First-principles data

Sr4O3 (space group P-43m)
functional: r²SCAN
remark: without LO-TO splitting
highest zone-center phonon: 359 cm⁻¹

trigonal InGaSe2 (space group P3m1, No. 156), under +4.5% shear between [11-20] and [0001]
functional: PET-OMat-S+D3(BJ) (machine-learned potential)
remark: without LO-TO splitting
highest zone-center phonon: 261 cm⁻¹